Simulation summary

r2SCAN run on K2PbOTe [P-1] finished: theoretical bandgap = 2.1 eV
HSE06 run on MoSi7Se8S8 [P1] finished: theoretical bandgap = 1.7 eV
HSE06 run on Cd2ScIn5O10F2 [I2_12_12_1] finished: theoretical bandgap = 2.6 eV
r²SCAN+rVV10 run on Ag45Bi30As2 [P-1] finished: theoretical bandgap = 0.0 eV
HSE06 run on Ba2BiAlSeS4 [Pnma] finished: theoretical bandgap = 3.1 eV
HSE06 run on La3SmSi4O5N6 [P2_13] (remark: 4f levels left out) finished: theoretical bandgap = 4.8 eV
HSE06 run on Ca3BiI3 [Pm-3m] finished: theoretical bandgap = 2.0 eV
r2SCAN run on NaTlAg3Bi3Cr16O56 [I4] finished: theoretical bandgap = 1.4 eV
DD-r²SCANH run on (SF6)(F2) [R-3] finished: theoretical bandgap = 13.2 eV
HSE06+D3 run on Pb2UO5 [Pbca] finished: theoretical bandgap = 3.1 eV
HSE06 with spin-orbit coupling run on SrPb2S3 [Immm] finished: theoretical bandgap = 1.4 eV
r2SCAN run on Ti3Ru3Pt2 [P2/m] finished: theoretical bandgap = 0.0 eV
HSE06 run on As2S9 [R32] finished: theoretical bandgap = 3.1 eV
HSE06 run on ReTe2 [P-1] finished: theoretical bandgap = 0.8 eV
GW (G0W0@r²SCAN) run on Li7Ag2As3 [Cc], start: r²SCAN finished: theoretical bandgap = 1.4 eV
HSE06 run on CsYTe2 [R-3m] finished: theoretical bandgap = 1.9 eV